First-principles data

1. ScAl in Pm-3m, yttrium diffusion by exchange with a vacancy, on Sc's site, paired with a vacancy of Sc: RPBE on r2SCAN geometries (remark: not checked against measurements; the whole cell distorts, so it may depend on the cell's size; an upper bound; activation energies built on it missed their lab check) activation energy for migration in three dimensions 1.44 eV, maximum saddle-point energy of the dopant-moving jumps, with the lowest dopant–vacancy pair as zero 1.19 eV
2. RhSi in Pnma, platinum diffusion by exchange with a vacancy, on Rh's site, paired with a vacancy of Rh, axes b < a < c: PBEsol on r2SCAN geometries (remark: not checked against measurements; activation energies built on it missed their lab check) Em along [010] 3.07 eV, upper bound on Em for in-plane migration in (001) 3.14 eV, upper-bound activation energy for migration in three dimensions 3.52 eV, maximum saddle-point energy of the dopant-moving jumps, with the lowest dopant–vacancy pair as zero 3.05 eV
3. c-BAs, vacancy-assisted diffusion of substitutional germanium on boron sites, path: the lowest for long-range travel, charge -2: hybrid DFT (HSE06) (remark: not checked against measurements) activation energy for migration 3.91 eV, migration volume (positive if pressure raises the barrier) 2.4 Å^3, rate of change of the diffusion barrier with equibiaxial tensile strain in the (001) plane, lowest value over orientations -111 meV/%, highest slope of migration energy vs. tensile biaxial strain in the (001) plane among hop orientations 69 meV/%, (∂Em/∂ε)_min over orientations, uniaxial stress along [110], tension positive -62 meV/%, (∂Em/∂ε)_max over orientations, uniaxial stress along [110], tension positive 55 meV/%
4. diffusion of the pair of substitutional Cu and a vacancy on Ti sites along the Σ3 (112)[1-10] symmetric tilt grain boundary in rock-salt TiN: RPBE (remark: not checked against measurements) activation energy for migration along [1-10] 2.59 eV, activation energy for migration along [11-1] 3.68 eV, migration barrier along the easiest direction, referenced to bulk -0.02 eV, migration barrier in the easiest direction minus the bulk's, plus the segregation energy -1.70 eV